| Compound | Symmetry | Method | K0 [GPa] | experiment |
|---|---|---|---|---|
| tetragonal Cs2MnF5 | P4/mmm, tetragonal | r²SCAN+U | 23 | - |
| tetragonal AgAuIn2Te4 | P-42m, tetragonal | r²SCAN+rVV10 | 28 | - |
| GdMnO3 | Pnma | r²SCAN+U | 165 | bulk modulus = 190 GPa (orthorhombic, synchrotron XRD) |
| Ni4Pd11In | I4/mmm | DFT-r2SCAN | 179 | - |
| Li4NbO5 | P1 | DFT-r2SCAN | 86 | - |
| tetragonal Mg2AsBr | I-42d, tetragonal | DFT-r2SCAN | 34 | - |
| BeAlON | P63mc | DFT-r2SCAN | 243 | - |
| cubic LaCuO3 | Fd-3m, cubic | r²SCAN+U | 136 | - |